Compound & System & Theory & Remark & Transition level above valence band of 4H-SiC (+2/+1) [eV] \\
\hline
substitutional Si on the C site near the SiO2/4H-SiC(11-20) interface & interface 2, 2.0 Å deep in SiC (4H polytype), site with Si coordination number 4 & r²SCAN & one site in one model; a metastable level in HSE06; includes a wider rearrangement of the stack; not converged with the cell's size; its depth differs with its charge; the same calculation in HSE06 missed its lab check & 1.01 \\